{"formula": "Cu adsorbed on free-standing monolayer 1T-SnS₂", "xc": "r2SCAN+rVV10+SOC", "remark": "the adatom has sunk in, nearly as a split interstitial; such values missed their lab check", "(+/0) thermodynamic transition level above the valence band edge [eV]": 1.22, "donor ionization energy (+/0) [eV]": 0.74, "position of the +1/0 defect transition level relative to E_vac [eV]": -5.89}
{"formula": "Br-modified Al(110) (2.2 Br nm⁻² added to the bare surface)", "case": "recoil ejection of AlBr from the surface, kick along the outward normal to the group AlBr as a whole, which has 7 Al-Al bonds to the surface and whose Al lies 2.31 Å below the highest atom, 0.90 nm² cell at 0 K", "xc": "r²SCAN", "mean length of the Al-Al bonds anchoring it to the surface, before the kick [angstrom]": 2.83, "d(Al-Br) within the group, prior to the kick [angstrom]": 2.31, "Σq_Bader of the group before the kick [e]": -0.11, "Bader charge on the kicked Al atom before the kick [e]": 0.67, "mean Bader charge ⟨q_Al⟩ of its bonding partners before the recoil [e]": 0.05}
{"formula": "(100) silicon substrate, originally bare with buckled dimers in a p(2×2) pattern, that has taken up 8.5 × 10¹⁴ Cl atoms cm⁻²", "case": "recoil ejection of SiCl2 from the surface, kick along the outward normal to the group SiCl2 as a whole, which has 2 Si-Si bonds to the surface and whose Si lies 3.57 Å below the highest atom, 1.18 nm² cell at 0 K, one trajectory after a recoil of 6.226 eV", "xc": "r2SCAN molecular dynamics", "m(SiCl₂) within the atomic spheres at t = 401.81 fs [μ_B]": 0.00, "m(SiCl₂) within the atomic spheres at t = 489.25 fs [μ_B]": 0.00, "m(SiCl₂) within the atomic spheres at t = 572.72 fs [μ_B]": 0.00}
{"formula": "monoclinic gallium sesquioxide", "case": "O-site C next to interstitial H (C_O–Hᵢ), on the O site with 3 Ga neighbours at a mean 1.91 Å, net spin 0 μB at charge +3 and 1 μB at charge +2, in a metastable form at charge +3", "xc": "HISS", "remark": "it has rearranged away from the named sites; one charge is never the lowest (negative U); such barriers missed their lab check, and real ones can be far lower", "nonradiative electron capture barrier in the Marcus approximation, charge state +3 before capture [eV]": 0.20}
{"formula": "single Au atom adsorbed on clean ZrN(100)", "xc": "r2SCAN+rVV10", "remark": "the program warned about an electronic state", "shortest adatom–Zr bond length at the global-minimum site [angstrom]": 2.91, "height above the topmost atom of the clean surface at the most stable adsorption site [angstrom]": 2.40, "Bader charge at the preferred adsorption site [e]": -0.72, "adatom local spin magnetic moment, magnitude, by Hirshfeld analysis at the energetically most favorable site [μ_B]": 0.00}
{"formula": "Al4Sb3As", "sg": "P-43m", "case": "Ir on Al's site, an ordered alloy", "xc": "DD-RSH-CAM", "remark": "spin-orbit coupling matters here, and is left out; less sure for a partly filled d or f shell; a lower state may be missing", "(+/0) thermodynamic transition level above the valence band edge [eV]": 0.40, "donor ionization energy (+/0) [eV]": 1.08, "acceptor ionization energy (0/-) [eV]": 1.08, "(0/-) thermodynamic transition level below the conduction band edge [eV]": 0.39}
{"formula": "interstitial Al at the Σ5 (210)[001] symmetric tilt grain boundary in rock-salt TiN", "case": "one solute atom per 0.80 nm²", "xc": "r²SCAN", "remark": "not checked against measurements", "most negative segregation energy from an interstitial site in bulk TiN (negative if segregation is favoured) [eV]": -7.36}
{"formula": "non-polar orthorhombic (Pbcn) Hf0.5Zr0.5O2 with Se on 3.12% of the anion sites", "case": "stress-free, one quasi-random Hf16Zr16O62Se2 cell", "xc": "r²SCAN", "remark": "not checked against measurements", "energy above the polar orthorhombic phase (Pca2_1) [meV per formula unit]": -3.2}
{"formula": "bare (110) facet of GaP", "case": "etch step (*P)2(*PH)GaCl → the surface without it + GaCl(g) (GaCl leaving; once the site has reacted with 1 HCl), 1.25 nm² cell", "xc": "HSE06-D3(BJ)//r2SCAN+rVV10", "remark": "not checked against measurements", "reaction energy with the separated products as the final state [eV]": 3.47, "reaction energy of the product desorption step [eV]": 1.37}
{"formula": "the gas-phase ligand exchange HfI4 + Ga(CH3)3 → Hf(CH3)I3 + Ga(CH3)2I", "xc": "CCSD(T)//ωB97X-D3(BJ)", "remark": "not checked against measurements", "reaction enthalpy ΔH_r (298 K) [kJ/mol]": 20.9}
{"formula": "O vacancy holding one H in amorphous In-W oxide (In:W = 14:1)", "case": "mean over sites", "xc": "HSE", "remark": "a learned potential made the glass; not checked against measurements; only 4 of 12 sites gave a value", "ΔE per H for filling the vacancy from H₂(g), q = 0 (empty) → +1 (filled), E_F = E_CBM (negative = favorable) [eV]": -0.74}
{"formula": "quartz (silicon(IV) oxide)", "sg": "P3₂21", "case": "O-site F next to Si-site Hf (F_O–Hf_Si), charge 0, spin 1/2, about C1 symmetry, nucleus: O with 2 Si at 1.61 to 1.62 Å, 1.61 Å from the atom with the most spin", "xc": "r2SCAN on HSE06 geometries", "remark": "this charge is never the stable one; in a test radical the isotropic part was over 25% off the all-electron value", "¹⁷O isotropic hyperfine coupling constant [MHz]": -29.2, "anisotropic ¹⁷O hyperfine coupling constant b (A∥ = a + 2b) [MHz]": -5.17}
{"formula": "amorphous oxide with a metal composition of In:Ga:Zn = 4:1:1", "case": "Zn atom (neighbours O at 1.91, 1.97 and 1.99 Å; H at 1.73 Å; nearest metal In at 2.95 Å; 1.73 Å from the defect) at interstitial H (charge -1; as H on metal; nearest metals Zn at 1.7 Å, In at 1.9 Å, In at 3.1 Å, Zn at 3.2 Å and In at 3.2 Å)", "xc": "HSE06 ΔSCF on r2SCAN geometries", "remark": "not checked against measurements; a learned potential made the glass; usually not the lowest form at this charge; without the cell's charged background, about 0.2 eV higher per unit of positive charge", "Zn 2p XPS binding energy shift vs. the mean over Zn atoms in the defect-free film [eV]": -0.28}
{"formula": "clean (111) surface of platinum", "case": "C atom (in C3H9Si; bonded to 3 H and Si; one of 3 alike) of reacted SiHMe3 (split into C3H9Si (on Pt) and H (on Pt)), coverage 0.94 per nm²", "xc": "r2SCAN+rVV10", "remark": "other products may be lower", "shortest C-H bond distance [angstrom]": 1.09, "longest C–H bond length [angstrom]": 1.10, "r(C-Si) [angstrom]": 1.87, "z coordinate relative to the highest non-hydrogen atom of the slab without adsorbate [angstrom]": 3.3}
{"formula": "2H-MoTe₂ (P63/mmc) with 12.5% of the Mo atoms replaced by Re (1.6×10²¹ cm⁻³)", "case": "bulk layered crystal, periodic array of neutral dopants, at the undoped r2SCAN+rVV10 lattice, site symmetry mm2, no spin-orbit coupling", "xc": "r2SCAN on r2SCAN+rVV10 geometries", "remark": "not checked against measurements; another form is close in energy, and other methods may prefer it; one dopant per cell can't show mixed charge states", "number of itinerant carriers in the host bands per dopant": 0.00}
{"formula": "ordered Hf₀.₅Zr₀.₅O₂", "sg": "Pc", "case": "Hf-site Sr next to a missing O atom (Sr_Hf–V_O), polar orthorhombic phase, Hf and Zr in alternate (001) planes, charge -1, spin 1/2, on the O site with 2 Hf and 1 Zr at a mean 2.11 Å, about C1 symmetry, nucleus: Hf with 6 O at 2.03 to 2.22 Å, 3.59 Å from the atom with the most spin", "xc": "HSE", "remark": "the isotropic part lacks core polarization", "A_iso(¹⁷⁷Hf) [MHz]": 69.0, "¹⁷⁷Hf dipolar HFC A_dip (A∥ = A_iso + 2A_dip) [MHz]": 9.08}